{"compound": "ReSSe", "space_group": "P-3m1", "system": "+1% biaxial strain in the (0001) plane", "method": "r2SCAN+D3(BJ)", "lattice parameter along the a axis [Å]": 3.248, "unit cell dimension c [Å]": 12.42, "theoretical density [g/cc]": 8.703, "average nearest-neighbor distance [Å]": 2.428, "minimum first-shell coordination distance d_min of S [Å]": 2.363, "distance from sulfur to the furthest atom in its first coordination sphere [Å]": 2.363}
{"compound": "Pb2SnTiO6", "space_group": "P4mm", "method": "DFT (PBE)", "mean atomic volume [Å3/atom]": 13.9}
{"compound": "Ta2Se5", "space_group": "C2/m, no. 12", "method": "DFT (PBE)", "remark": "doubtful", "electronic DOS in a window of about ±0.2 eV centered on the Fermi energy [states/eV per atom]": 0.129}
{"compound": "SrCo2Si2O8", "space_group": "C2, no. 5", "method": "PBE+U", "magnetic moment [μ_B/atom]": 0.61}
{"compound": "Si3GeO8", "space_group": "Pmmm", "system": "+1.5% uniaxial strain along [100]", "method": "r2SCAN meta-GGA", "lattice parameter along the a axis [Å]": 2.765, "cell length b [Å]": 5.960, "unit cell dimension c [Å]": 5.992, "theoretical density [g/cc]": 4.791, "average nearest-neighbor distance [Å]": 1.790, "minimum first-shell coordination distance d_min of O [Å]": 1.760}
{"compound": "bromargyrite (silver monobromide)", "system": "1.5 GPa", "experiment": "AgBr (phase not stated) at ambient pressure: smallest direct gap 4.44 eV (4.2 K, exciton peak plus binding energy, optical absorption)", "method": "GW (G₀W₀@PBE)", "computed minimum direct band gap [eV]": 3.829}
{"compound": "Ti3Co3GeSi2", "space_group": "P-62m, no. 189", "method": "DFT (PBE)", "mean atomic volume [Å3/atom]": 13.3}
{"compound": "SiSn", "space_group": "P3m1, no. 156", "method": "r2SCAN meta-GGA", "arithmetic mean of the Voigt and Reuss shear moduli [GPa]": 42.06, "Young's modulus E in the Hill approximation [GPa]": 103.4, "single-crystal elastic constant C11 [GPa]": 127.3, "single-crystal elastic constant C12 [GPa]": 37.83, "single-crystal elastic constant C13 [GPa]": 23.87}